Computed values

Within RPBE//rev-vdW-DF2, the reaction NiCp(NO)* → Ni(cyclo[CCHCHCHCH])(NO)* + H* on Ni-terminated δ-Ni2Si(100) (axes b < a < c) precovered with 4.8 I per nm² (1.05 nm² cell) is found to have an energy of the transition state relative to the gas-phase reactant of 1.82 eV. Within PBE0-D3(BJ)/SMD//B3LYP-D4, the breaking of the Hf-O bond in a cluster model of HfO₂, Hf(OH)₃-OHf(OH)₃, on reaction with HF in the aqueous phase (explicit solvation +1 H₂O, etchant 1 mol·L⁻¹, initial binding of the incoming group at the metal) (remark: this method missed its lab check; the change with temperature is unreliable; the metal has fewer neighbors than in many solids, so may react far more easily than its film; the metal may hold too few waters; ωB97M-V's barriers on metals are below measured ones; forms with a further bridge, which can be much lower, were left out) is found to have a log10 of the Eyring rate per bond in s⁻¹ (80 °C, 1 mol/L of etchant) of 3.6. Within PBEsol on r2SCAN geometries, vacancy-mediated migration of Au in HfC [Fm3̄m] (substitutional on the C site, paired with V_C) (remark: not checked against measurements; activation energies built on it missed their lab check) is found to have a migration barrier (in all three dimensions) of 3.79 eV and a top of the highest hop in which the guest moves (above the lowest guest-vacancy pair) of 2.48 eV. Within PBEsol + harmonic transition-state theory on rescaled r2SCAN geometries and vibrations, migration of the He interstitial in TiSi [Pnma] (parallel to [010], where diffusion is fastest) (remark: not checked against measurements) is found to have a log10 of the diffusivity in m²/s (100 °C) of -11.7, a log10 of the diffusivity in m²/s (400 °C) of -9.6, a log10 of the diffusivity in m²/s (800 °C) of -8.7, an activation energy of diffusion (Arrhenius slope at 400 °C) of 0.34 eV and a log10 of the diffusion prefactor D0 in m²/s (400 °C) of -7.0.